Computed values

## Cu2HgNd2 (#127)
rev-vdW-DF2 results
formation energy: -0.33 eV per atom

## Co7Fe3 (#123)
r2SCAN+rVV10 results
formation energy: -0.13 eV per atom

## CsGaSe3 (P21/c)
r2SCAN+rVV10 results
formation energy: -0.94 eV per atom

## CoGaLa2O6 (#12)
r2SCAN+rVV10 results
formation energy: -2.84 eV per atom

## strontium digermanide (#62)
r2SCAN results
formation energy: -0.56 eV per atom

## Co4Be3B (P4/mmm)
r2SCAN results
formation energy: -0.19 eV per atom

## lanthanum diarsenide (#14)
r2SCAN+rVV10 results
formation energy: -1.25 eV per atom

## Ca2IrO3 (Immm)
r2SCAN results
formation energy: -2.23 eV per atom